DFT results

| crystal | space group | system | theory | remark | result |
|---|---|---|---|---|---|
| (100) orthorhombic HfPdGa2 surface | Pnma, orthorhombic | film thickness 16.3 Å | DFT-HSE06 | doubtful: it includes the strain energy of another functional's geometry | surface formation energy 1.9 J m⁻² |
| rhombohedral Rb4CdP2 | R-3m, rhombohedral | S at the P position, 1 out of 8 | DFT-HSE06 | doubtful | substitution energy -0.8 eV |
| Na2ZnGe2Se6 | Fmmm | In substituting for Zn, 1 in 4 | DFT-r2SCAN | - | lattice parameter along the a axis 11.11 angstrom; lattice constant b 11.12 angstrom; c lattice constant 19.02 angstrom; avg. dopant–NN distance (4 neighbors) 2.620 angstrom; ΔV/V (per-atom volumes) 0.790 % |
| orthorhombic AgCu9 | Pmmm, orthorhombic | - | DFT-r2SCAN | - | lattice parameter along the a axis 2.583 angstrom; lattice constant b 3.574 angstrom; c lattice constant 13.06 angstrom; volumetric mass density 9.359 g/cm^3; mean NN distance 2.513 angstrom; smallest interatomic separation 2.494 angstrom |
| BaNiRuGe2 | I-4m2 | (100) surface, 6.1 Å film | DFT-HSE06 | doubtful | WF 3.3 eV |
| Pt4LiCu11 | Ama2 | far pair | DFT-r2SCAN | - | minimum Li–Li separation 4.504 angstrom |
| (010) orthorhombic BaNiF4 surface | Cmc2_1, orthorhombic | film thickness 21.6 Å | DFT-r2SCAN | - | mean NN distance 2.087 angstrom; film thickness (nucleus to nucleus) 20.03 angstrom; smallest interatomic separation 1.938 angstrom |
| (100) tetragonal ordered CdSe0.8Te0.2 surface | I-4, tetragonal | film thickness 14.6 Å | r2SCAN+D3(BJ) | - | ionization energy 5.7 eV |
| (110) tetragonal NbRu5Si4 surface | P4/mmm, tetragonal | film thickness 8.2 Å | DFT-PBEsol | - | WF 4.9 eV |
| hexagonal HfPdGe | P6_3mc, hexagonal | neutral Hf-site vacancy, 36-atom host supercell, chemical potentials taken from the elemental phases | rev-vdW-DF2 | doubtful: it includes the strain energy of another functional's geometry | E_f 2.8 eV |
| orthorhombic ordered Sn0.75Ge0.25Te0.625Se0.375 | Immm, orthorhombic | - | PET-OMAD-S (machine-learned potential) | doubtful: the cell and its end members may not have kept one structure | energy of mixing ΔE_mix (reference states: Sn3GeTe4 and Sn3GeSe4, both in space group P4/mmm) 12.29 meV atom⁻¹ |
| monoclinic ordered Hf1.5Zr0.5Pt2AlBi | C2, monoclinic | - | DFT-HSE06 | doubtful: it includes the strain energy of another functional's geometry | energy of mixing ΔE_mix (reference states: Zr2Pt2AlBi and Hf2Pt2AlBi, both in space group I-42d) -0.209 meV atom⁻¹ |
| rhombohedral Sc3S2 | R-3c, rhombohedral | - | DFT (LDA) | - | DOS within ~0.2 eV of EF 0.821 states/eV per atom |
| ZnSnCSe | I212121 | As substituting for Se, 25% As | DFT-r2SCAN | - | DOS within ~0.4 eV of EF 0.240 states/eV per atom |
| (010) monoclinic ZnBi2F8 surface | C2/m, monoclinic | film thickness 7.3 Å | WC | - | ionization energy 7.6 eV |
| Co2Pd2Ni5 | C2/m | (100) surface, 20.5 Å film | DFT-PBEsol | - | magnetic moment 0.9 μ_B/atom |
| In4GaAs2Sb3 | Imm2 | (100) surface, 4.4 Å film | DFT (LDA) | - | electron affinity χ 4.1 eV |
| rhombohedral Pt2Te3 | R-3c, rhombohedral | neutral Te-site vacancy, 30-site supercell, μ_Te at the Te-rich limit | DFT-HSE06 | doubtful: it includes the strain energy of another functional's geometry | E_f 1.6 eV |
| monoclinic ordered AgAl0.5In0.5Se2 | C2, monoclinic | - | DFT-PBEsol | - | energy of mixing ΔE_mix (reference states: AgInSe2 and AgAlSe2, both in space group I-42d) 1.562 meV atom⁻¹ |
| orthorhombic CdP2 | Pna2_1, orthorhombic | Ti at the Cd position, 1 out of 8 | DFT (LDA) | doubtful: it includes the strain energy of another functional's geometry | substitution energy 0.7 eV |
| cubic Co3Al | Fm-3m, cubic | Ir at the Co position (next to 4 Al and 4 Co), 1 out of 24 | DFT-PBEsol | - | substitution energy -0.1 eV |
| (11-20) rhombohedral CdInPSe surface | R3m, rhombohedral | film thickness 4.2 Å | DFT-HSE06 | - | electron affinity χ 3.4 eV |
| Au3In2Bi2 | C2/m | - | DFT-r2SCAN | - | DOS within ~0.2 eV of EF 0.380 states/eV per atom |
| L12 Ni3Sn | - | vanadium at the Sn position, 1 out of 8 | DFT-HSE06 | - | substitution energy 0.2 eV |